{"formula": "ordered Ta0.5Nb0.5N(100)", "sg": "Imm2, #44", "case": "8.9 Å thick film", "xc": "PET-MAD-S 1.6 (machine-learned potential)", "surface energy σ [J m-2]": 3.37}
{"formula": "Au", "sg": "Im-3m", "case": "(111) surface, 17.8 Å film", "xc": "WC", "remark": "doubtful: it includes the strain energy of another functional's geometry", "surface energy σ [J m-2]": 1.20, "lab value": "Au (fcc, Fm-3m): mean surface energy = 1.4 J/m² (solid surface tension)"}
{"formula": "InBAlAs3", "sg": "Imm2", "case": "(100) surface, 7.6 Å film", "xc": "PET-OMat-S (machine-learned potential)", "surface energy σ [J m-2]": 0.49}
{"formula": "Mo3 Te3 Tl1(0001)", "sg": "P63/m, #176", "case": "11.5 Å thick film", "xc": "PBE", "surface energy σ [J m-2]": 0.70}
{"formula": "Co1 P1 Re1(010)", "sg": "Pnma, #62", "case": "7.6 Å thick film", "xc": "LDA", "remark": "doubtful: it includes the strain energy of another functional's geometry", "surface energy σ [J m-2]": 2.91}
{"formula": "scandium orthotantalate(001)", "sg": "C2/m, #12", "case": "6.5 Å thick film", "xc": "MACE-MPA-0 (machine-learned potential)", "surface energy σ [J m-2]": 0.61}
{"formula": "YCuAsP", "sg": "P4/nmm", "case": "(100) surface, 3.8 Å film", "xc": "r²SCAN", "remark": "doubtful: it includes the strain energy of another functional's geometry", "surface energy σ [J m-2]": 1.14}
{"formula": "Li1 Mg2 Pt1(110)", "sg": "Fm-3m, #225", "case": "9.0 Å thick film", "xc": "PBEsol", "surface energy σ [J m-2]": 1.09}